DFT results

SRO (SrRuO3) in I4/mcm, -0.8% biaxial strain in the (001) plane
functional: DFT (PBEsol)
strain perpendicular to the (001) plane: 0.674 %